r²SCAN+rVV10 run on Ti3Nb9AlSb3 [R3] finished: E_form = -0.35 eV atom⁻¹
r²SCAN+rVV10 run on PtTe3 [Ia-3d, #230] finished: E_form = -0.26 eV atom⁻¹